{"compound": "Ni2Te", "space_group": "P63/mmc, #194", "method": "AM05", "mean density of states in a window of roughly ±0.2 eV centred on EF [states/eV per atom]": 0.819}
{"compound": "Ru2Al3", "space_group": "P-3m1, #164", "method": "r2SCAN+rVV10", "formation energy [eV per atom]": -0.46}